When H_i in a-InGaZnO₄ (quench rate 270 K/ps) (q = -1, H–Zn = 1.70 Å, H–In = 1.78 Å, nearest O at 2.50 Å from H) is calculated with r2SCAN (remark: a learned potential made the glass; this method's wavenumbers just missed their lab check), the maximum harmonic vibrational wavenumber of H is 1777 1/cm and the Bader net charge on hydrogen is -0.42 e. When H interstitial in amorphous Ga-Zn-O (Ga:Zn = 1:2) (Zn–H–Zn bridge in charge state -1, bonds of 1.64 and 1.66 Å, min. H···O separation 2.58 Å) is calculated with r2SCAN (remark: a learned potential made the glass; this method's wavenumbers just missed their lab check), the maximum harmonic vibrational wavenumber of H is 1796 1/cm and the Bader net charge on hydrogen is -0.46 e. We ran r2SCAN on H interstitial in amorphous Ga-Zn-O (Ga:Zn = 2:1) (q = -1, H–Ga = 1.60 Å, H–Zn = 1.80 Å, nearest O at 2.75 Å from H) (remark: a learned potential made the glass; this method's wavenumbers just missed their lab check) and found that its maximum harmonic vibrational wavenumber of H is 1736 1/cm and its Bader net charge on hydrogen is -0.43 e. We ran r2SCAN on an O vacancy holding one H in amorphous In-Ga-Zn oxide (In:Ga:Zn = 1:2:1) (charge +1, with H bonded to Zn at 1.66 Å, In at 1.87 Å, and 2.69 Å from the nearest O) (remark: a learned potential made the glass; this method's wavenumbers just missed their lab check) and found that its maximum harmonic vibrational wavenumber of H is 1692 1/cm and its Bader net charge on hydrogen is -0.44 e. We ran r2SCAN on H interstitial in amorphous In-Ga-Zn-O (In:Ga:Zn = 3:2:1) (In–H–In bridge in charge state -1, bonds of 1.74 and 2.00 Å, min. H···O separation 2.13 Å) (remark: a learned potential made the glass; this method's wavenumbers just missed their lab check) and found that its maximum harmonic vibrational wavenumber of H is 1855 1/cm and its Bader net charge on hydrogen is -0.41 e. When substitutional hydrogen on an oxygen site, H_O, in amorphous indium gallium zinc oxide (In:Ga:Zn = 1:1:4) (+1 charge state, H coordinated by three Zn (1.74, 1.77, 2.15 Å) and 2.95 Å from the closest O) is calculated with r2SCAN (remark: a learned potential made the glass; this method's wavenumbers just missed their lab check), the maximum harmonic vibrational wavenumber of H is 1206 1/cm and the Bader net charge on hydrogen is -0.45 e. We ran r2SCAN on H interstitial in amorphous Ga-Zn-O (Ga:Zn = 1:1) (q = -1, H–Zn = 1.68 Å, H–Ga = 1.80 Å, nearest O at 2.51 Å from H) (remark: a learned potential made the glass; this method's wavenumbers just missed their lab check) and found that its maximum harmonic vibrational wavenumber of H is 1431 1/cm and its Bader net charge on hydrogen is -0.46 e.